| crystal | space group | experiment | theory | result |
|---|---|---|---|---|
| MnCrTiO6 | P42nm | - | r2SCAN+U | mean electron mass 3.20 m_e |
| Mg<sub>3</sub>Ag<sub>4</sub>Ge | I4/mmm | - | r2SCAN | interband ε2 (0.5 eV) 63; interband ε2 (0.75 eV) 45; interband ε2 (1 eV) 29; interband ε2 (1.25 eV) 30; interband ε2 (1.5 eV) 30; interband ε2 (2 eV) 21 |
| HfNb<sub>3</sub> | Cmcm | - | r2SCAN | width of hyperbolic range 0.00 eV; mean interband ε2 from 800 to 2500 nm 59 |
| garnet-type Ca<sub>3</sub>In<sub>2</sub>Si<sub>3</sub>O<sub>12</sub> | - | - | r2SCAN + spin-orbit coupling | valence spin splitting 0.00 meV; valence spin splitting coefficient α 0.00 eV Å; conduction spin splitting 0.00 meV; conduction spin splitting coefficient α 0.00 eV Å |
| NbV<sub>2</sub>O<sub>7</sub> | Pa-3 | - | r2SCAN+U | electrons per atom (filled shells, Nb 4d) 2.5; band centre from the Fermi level (filled shells, Nb 4d) -6.13 eV; electrons per atom (filled shells, V 3d) 2.9; band centre from the Fermi level (filled shells, V 3d) -5.65 eV; electrons per atom (filled shells, O 2p) 4.8; band centre from the Fermi level (filled shells, O 2p) -5.00 eV |
| ZnAs2 | P21/c | electron mass 0.35 m_e (monoclinic) | r2SCAN | mean electron mass 0.17 m_e |
| AgNiF<sub>3</sub> | R-3c | - | r2SCAN+U | largest spin moment within a sphere 1.74 μB; mean spin splitting in the top 1 eV of filled states 0.005 eV; mean spin splitting in the bottom 1 eV of empty states 0.006 eV; best other order less best altermagnet 17 meV per magnetic atom |
| Cs4SeS | P4/mmm | - | r2SCAN+rVV10 | electron mass (in the ab plane) 0.36 m_e; electron mass (along c) 0.35 m_e |
| C<sub>4</sub>H<sub>8</sub>F<sub>4</sub>MoN<sub>2</sub>O<sub>4</sub>Zn | P3<sub>1</sub>21 | - | HSE06 | computed least direct gap 4.37 eV; computed band gap with spin-orbit coupling 4.36 eV |
| Na<sub>3</sub>Ag<sub>3</sub>CuF<sub>8</sub> | C2/m | - | r2SCAN shifted to the HSE06 gap | refractive index at 589 nm (nearly perpendicular to the bc plane) 1.55; refractive index at 589 nm (along b) 1.56; refractive index at 589 nm (at 9° from c) 1.57 |
| Ru2GaAl | P4/mmm | - | r2SCAN | resistivity times mean free path along worst axis 6.08 ×10⁻¹⁶ Ω m² |
| MgP<sub>6</sub>N<sub>12</sub>H<sub>4</sub> | Cmce | - | HSE06 | computed band gap 5.64 eV |
| BiGa(SeO<sub>3</sub>)<sub>3</sub> | P2<sub>1</sub>2<sub>1</sub>2<sub>1</sub> | - | r2SCAN | energy of formation -1.16 eV/atom |
| Sc<sub>2</sub>PdSi | Amm2 | - | r2SCAN | energy of formation -0.86 eV/atom |
| CuCo2(AsO4)2 | P-1 | - | r2SCAN+U | quadrupole coupling size (Co) 67.0 MHz; highest NQR line (Co) 14.2 MHz; field gradient Vzz (As) -4.22 ×10²¹ V/m²; field gradient's asymmetry (As) 0.16; quadrupole coupling size (As) 31.7 MHz; highest NQR line (As) 15.9 MHz |
| LaNi<sub>2</sub>Si | Cmcm | - | r2SCAN | states at the Fermi level per eV per atom of its element (La 5d) 0.64; states at the Fermi level per eV per atom of its element (La 4f) 0.085; states at the Fermi level per eV per atom of its element (Ni 3d) 0.56; states at the Fermi level per eV per atom of its element (Si 3p) 0.46 |